When monoclinic In2AlAsN2 (space group Cm) is calculated with DFT-PBE, the mean distance from N to its 2 nearest neighbours is 2.014 Å and the mean distance from As to its 2 nearest neighbours is 2.566 Å.